Calculated properties

- HfPtAg (P4/nmm): r2SCAN average Bader volume per Hf atom 13.0 Å³, average Bader volume per Pt atom 21.2 Å³, average Bader volume per Ag atom 19.6 Å³
- Cs2Tl2HgSe4 (P-1): r²SCAN+rVV10 average Bader volume per Cs atom 36.5 Å³, average Bader volume per Tl atom 34.5 Å³, average Bader volume per Hg atom 29.8 Å³, average Bader volume per Se atom 35.1 Å³